DFT results

When the reaction Ru(EtCp)2 → C14H17Ru* + H* (by C-H scission; Ru(EtCp)2 = bis(ethylcyclopentadienyl)ruthenium) at a full inhibitor layer of 1-hexene (bound by BuCHCH2 → C6H11* + ½ H2; 4.4 per nm²), less one molecule per cell, on clean Ru(0001) surface (slab cell with a surface area of 1.57 nm²) is calculated with r2SCAN+rVV10 (remark: an unconfirmed saddle), the Bader partial charge on the reacting Ru atom in the transition-state structure is 0.12 e, the Bader partial charge on the reacting C atom in the transition-state structure is -0.18 e and the Bader partial charge on the reacting H atom in the transition-state structure is -0.05 e.